We ran rev-vdW-DF2 on the reaction BH2N(C(CH3)(NCH3))(CH3)* → BHN(C(CH3)(NCH3))(CH3)* + H* on Cu(111) and found that its d<sub>TS</sub>(B-H), breaking bond is 1.96 Å, its ν<sub>imag</sub> of the transition state (magnitude, slab frozen) is 699 cm^-1, its Q<sub>ads</sub>^TS (Bader, net) is -0.32 e and its ZPE(TS) − ZPE(reactant state) is -0.11 eV.

We ran rev-vdW-DF2 on the reaction BH2Cl* → BHCl* + H* on Mo(110) and found that its d<sub>TS</sub>(B-H), breaking bond is 1.73 Å, its ν<sub>imag</sub> of the transition state (magnitude, slab frozen) is 532 cm^-1, its Q<sub>ads</sub>^TS (Bader, net) is -0.88 e and its ZPE(TS) − ZPE(reactant state) is -0.11 eV.

We ran rev-vdW-DF2 on BH<sub>3</sub>* → BH<sub>2</sub>* + H* on W(110) and found that its d<sub>TS</sub>(B-H), breaking bond is 1.72 Å, its ν<sub>imag</sub> of the transition state (magnitude, slab frozen) is 533 cm^-1, its Q<sub>ads</sub>^TS (Bader, net) is -0.86 e and its ZPE(TS) − ZPE(reactant state) is -0.09 eV.

When BH<sub>2</sub>Cl* → BHCl* + H* on Ni(111) is calculated with rev-vdW-DF2, the d<sub>TS</sub>(B-H), breaking bond is 1.64 Å, the ν<sub>imag</sub> of the transition state (magnitude, slab frozen) is 536 cm^-1, the Q<sub>ads</sub>^TS (Bader, net) is -0.23 e and the ZPE(TS) − ZPE(reactant state) is -0.11 eV.